Simulation summary

| Formula | Space group | Case | Method | Valence band maximum below the vacuum level [eV] |
|---|---|---|---|---|
| Al2AsSb | R3m | (11-20) surface, 12.7 Å film | HSE06 | 5.4 |